DFT results

Compound & Space group & Case & Method & Remark & Result \\
\hline
a Si dangling bond (backed by two O and one Si) with added NH2 near the interface of SiO2 on Si(001) (model 2) & - & 0.9 Å into the amorphous SiO2 from interface 1 & HISS & one site in one model; shallow levels aren't counted; a lower structure may be missing; its depth differs with its charge & stable charge state throughout the Si band gap 0.00 e \\
GaAs(110) surface with every topmost Ga capped by one OH and every topmost As by one H & - & Al atom (in C2H6Al; bonded to 2 C, and to 2 O of the surface) of the adsorbed product of the step O-H* + AlMe3 → O-AlMe2* + CH4, surface concentration Γ = 0.74 nm⁻² & PBEsol ΔSCF on r2SCAN+rVV10 geometries & not checked against measurements; the surface is metastable, as it has a lower form; the product may have lower forms & Al 2p3/2 CLS (ref. Al bonded to 3 C in TMAl gas) -2.27 eV \\
am-InGaZnO$_4$ & - & Ga atom (neighbours O at 1.86, 1.86, 1.89 and 2.19 Å; H at 1.74 Å; nearest metal Zn at 3.03 Å; 1.74 Å from the defect) at an O vacancy holding one H (charge 0; as H on metal; the missing O was bonded to 2 In and 1 Zn; nearest metals In at 2.0 Å, In at 2.0 Å, Zn at 2.2 Å, Ga at 2.9 Å and Ga at 3.0 Å) & HSE06 on r2SCAN geometries & not checked against measurements; a learned potential made the glass; it may ionize in a larger cell; this method's Ga and In couplings were 30 to 70% too small in two measured radicals; the isotropic part lacks core polarization; this form is never the stable one in HSE06 & ⁶⁹Ga isotropic hyperfine coupling constant 67.1 MHz; principal ⁶⁹Ga hyperfine coupling constant of smallest magnitude 59.4 MHz; ⁶⁹Ga hyperfine principal value (intermediate in magnitude) 59.9 MHz; largest-magnitude principal value of the ⁶⁹Ga hyperfine tensor 82.1 MHz \\
amorphous indium gallium oxide with an atomic In:Ga ratio of 1:2 & - & O atom (bonded to 1 In and 2 Ga; 2.43 Å from the defect) at an O vacancy holding two H (charge +2; as one H on metal and a hydroxyl; the missing O was bonded to 1 In and 2 Ga; nearest metals Ga at 1.9 Å, In at 2.2 Å, Ga at 2.5 Å, Ga at 2.8 Å and Ga at 3.6 Å) & DFT-r2SCAN & not checked against measurements; a learned potential made the glass; without the cell's charged background, about 0.2 eV higher per unit of positive charge; with the core hole its sign may differ & initial-state O 1s core-level shift (CLS) from the mean O binding energy in the defect-free film -0.63 eV; initial-state O 1s core-level binding energy shift relative to the same atom in the defect-free structure -0.14 eV \\
clean Ta(110) & - & surface Ta atom (bonded to 10 Ta, and to 2 C and W of the adsorbate; level with the adsorbate-free surface's top heavy atom) beside reacted W(CO)6 (split into C5O5W (on Ta) and CO (on Ta)), surface concentration Γ = 0.81 nm⁻² & PBEsol ΔSCF on r2SCAN+rVV10 geometries & its lab check passed, but had no case like this; other products may be lower & Ta 4f7/2 BE (vs. E$_F$, one-point calibration to experiment) 21.99 eV; Ta 4f7/2 core-level shift with respect to the substrate line 0.42 eV \\
wurtzite cadmium monosulfide & P6$_3$mc & gadolinium-for-cadmium substitution & r2SCAN+rVV10 with HSE06 band edges & this method missed its lab check & maximum stable charge state 1 e; minimum stable charge state 0.00 e \\
B1 magnesium monoxide & - & pair made of a titanium-for-magnesium substitution and a gallium-for-magnesium substitution, charge 0, spin 1/2, about C2v symmetry, nucleus: O with 5 Mg at 2.09 to 2.13 Å and 1 Ti at 2.34 Å, 2.34 Å from the atom with the most spin, mean of 2 alike & r2SCAN on HSE06 geometries & this charge is never the stable one & ¹⁷O C$_Q$ -0.79 MHz; site spin magnetisation (Voronoi-cell integration) 0.006 electrons \\
bare Co(0001) & - & Cl atom (in Cl3Ti; bonded to Ti, and to Co of the surface; one of 3 alike) of the adsorbed product of the step TiCl4 → TiCl3* + Cl*, coverage 1.19 per nm² & PBEsol ΔSCF on r2SCAN+rVV10 geometries & its lab check passed, but had no case like this; the product may have lower forms & Cl 2p3/2 BE (vs. E$_F$, one-point calibration to experiment) 198.73 eV \\
amorphous Al$_2$O$_3$/amorphous InGa$_3$Zn$_2$O$_8$ heterostructure & - & O atom (bonded to 1 H at 1.00 Å, 1 Ga at 1.84 Å and 1 Zn at 2.02 Å; bonded to the added H; 0.7 Å into the amorphous InGa3Zn2O8 from the interface) at N on O's site with added H (charge +4; spin moment 2 μB; 0.4 Å into the amorphous InGa3Zn2O8 from the interface) in a stack & r2SCAN ΔSCF on HSE06 geometries & atoms' shifts narrowly missed their lab check; one small model of the interface; the mean of any spin-split line; includes a wider rearrangement of the stack; an unsure alignment & core-level shift (CLS) of O 1s from its mean binding energy inside the pristine (defect-free) amorphous InGa$_3$Zn$_2$O$_8$ 1.80 eV \\
eighth transition state in the aqueous oxidation of the Ge-Si bond of Ge(OH)3-SiH3 (a cluster model of SiGe) by peracetic acid with HF & - & 3 further explicit waters, etchant at 1 mol/L, its parts already together, multistep oxidation; at this point: H transfer & ωB97M-V/SMD//B3LYP-D4 & the vibrations don't confirm a saddle & IAO charge on the central Ge atom 0.88 e; IAO charge on the leaving Si 1.01 e \\
hafnium zirconate (HfZrO$_4$) & Pc & pair made of a nitrogen-for-oxygen substitution and a carbon-for-oxygen substitution, polar orthorhombic phase, Hf and Zr in alternate (001) planes, charge 0, spin 1/2, on the O site with 2 Hf and 2 Zr at a mean 2.19 Å and the O site with 2 Hf and 2 Zr at a mean 2.19 Å, about C1 symmetry, nucleus: Hf with 6 O at 2.03 to 2.39 Å and 1 C at 2.60 Å, 2.6 Å from the atom with the most spin & r2SCAN on HSE06 geometries & - & site spin magnetisation (Voronoi-cell integration) 0.047 electrons \\
monoclinic ZrO$_2$(001) hydroxylated to 7.5 bridged OH groups/nm² & - & O atom (in C4H10AlO; bonded to C and Al, and to Zr of the surface) of the adsorbed product of the step O-H* + AlMe2(OiPr) → O-AlMe(OiPr)* + CH4, surface concentration Γ = 0.93 nm⁻² & PBEsol ΔSCF on r2SCAN+rVV10 geometries & not checked against measurements; the product may have lower forms & chemical shift ΔE$_b$ of the O 1s photoelectron line, taking O attached to C and Al in gas-phase AlMe₂(OiPr) as zero -0.78 eV \\
dissociation of adsorbed CH$_3$CH$_2$OH into adsorbed CH$_3$CHOH and H on Ir(111) with 1.9 preadsorbed Cp ligands per nm² & - & periodic surface cell of 1.61 square nanometres & optB88-vdW//rev-vdW-DF2 & the same calculation in rev-vdW-DF2 missed its lab check on clean surfaces' barriers; the layer has a lower arrangement that the search missed; it binds differently on the clean surface; the clean surface's cell may differ in width & transition-state energy relative to that on the clean surface, both referenced to the gas phase 0.12 eV \\
cubic diamond (carbon) & - & pair made of substitutional sulfur and substitutional magnesium, charge +1, spin 1/2, about C3v symmetry, nucleus: C with 4 C at 1.47 to 1.57 Å, 1.47 Å from the atom with the most spin, mean of 6 alike & DD-PBE0 on HSE06 geometries & - & A$_{iso}$(¹³C) -7.57 MHz; dipolar part of the ¹³C hyperfine interaction, (A∥ − A$_{iso}$)/2 0.57 MHz; site spin magnetisation (Voronoi-cell integration) -0.001 electrons \\
antiparallel bilayer of CdI2-type ZnBr2 on HfSe2 sliding from AbC AcB to AbC BaC stacking & - & stacking notation starts at the bottom, capitals mark anions, common in-plane lattice imposed on the layers & r2SCAN+rVV10 & not checked against measurements & in-plane lattice constant 3.739 Å; equi-biaxial in-plane strain ε$_∥$ in HfSe$_2$ -0.26 %; biaxial strain of the CdI2-type ZnBr2 layer 0.40 %; electrostatic potential step change (top − bottom, in vacuum) -49.5 mV; switchable 2D polarization (half the absolute change in out-of-plane dipole moment per unit area) 0.219 pC/m; interlayer binding energy per area in AbC AcB stacking 14.65 meV Å⁻² \\
theta-Al2O3 & C2/m & F on O's site next to Hf on Al's site, charge -1, spin 1/2, on the O site with 3 Al at a mean 1.83 Å and the Al site with 6 O at a mean 1.93 Å, about C1 symmetry, nucleus: F with 2 Al at 1.88 to 1.93 Å and 1 Hf at 2.20 Å, part of the defect, 2.2 Å from the atom with the most spin & r2SCAN on HSE06 geometries & in a test radical the isotropic part was over 25% off the all-electron value & ¹⁹F isotropic hyperfine interaction A$_{iso}$ 75.6 MHz; anisotropic ¹⁹F hyperfine constant b (A∥ = a + 2b) 34.0 MHz \\